Calculated properties

bare Pt(111), one impact of a neutral 6.8 eV Xe atom, incident at 30° from the normal, on a line that passes 2.00 Å from Pt at the top and 1.15 Å from Pt at the top, slab at 0 K, depths below the host's highest atom, negative above it by r2SCAN molecular dynamics (remark: one trajectory, not a mean) → ΔE_pot at 160.7 fs 2.54 eV, ΔE_pot at 190.7 fs 2.28 eV, ΔE_pot at 220.7 fs 2.54 eV, ΔE_pot at 280.7 fs 2.30 eV, ΔE_pot at 310.7 fs 1.92 eV, ΔE_pot at 352.7 fs 1.37 eV
Si(111), with one F on each top Si atom, recoil ejection of F from the surface, kick along the outward normal to the F atom, which has 1 F-Si bond to the surface and is outermost, 1.15 nm² cell at 0 K, one trajectory after a recoil of 6.78 eV by r2SCAN molecular dynamics → ΔE_pot at 6.83 fs 1.76 eV, ΔE_pot at 15.27 fs 3.56 eV, ΔE_pot at 24.36 fs 4.61 eV, ΔE_pot at 38.66 fs 5.49 eV, ΔE_pot at 57.01 fs 5.91 eV
α-cristobalite SiO2(101) with 4.9 Si-H per nm², recoil ejection of H from the surface, T = 0 K, cell area A = 1.63 nm², E_recoil = 4.518 eV, outward and ⊥ surface, outermost H bound to 1 surface Si, single trajectory by r2SCAN molecular dynamics → ΔE_pot at 1.93 fs 1.27 eV, ΔE_pot at 4.42 fs 2.94 eV, ΔE_pot at 8.16 fs 3.78 eV, ΔE_pot at 13.55 fs 4.11 eV
bare W(110) surface, one impact of a neutral 15 eV Ar atom, normal impact, in-plane distance from the aim point 0.87 Å for outermost-layer W and 0.84 Å for W at depth 2.1 Å, sample at 0 K, depths referenced to the topmost host atom, negative outward by r2SCAN molecular dynamics (remark: one trajectory, not a mean) → ΔE_pot at 162.3 fs 3.45 eV, ΔE_pot at 246.3 fs 2.64 eV
clean m-HfO2(-111), one impact of a neutral 75 eV Ar atom, incident along the normal, aimed at a point 0.1 Å from the highest Hf atom, on a line that passes 1.69 Å from O at the top and 0.10 Å from Hf 0.9 Å below the top, slab at 0 K, depths below the host's highest atom, negative above it by r2SCAN molecular dynamics (remark: the pseudopotentials make the closest collision's repulsion too high; one trajectory, not a mean) → ΔE_pot at 458.8 fs 17.48 eV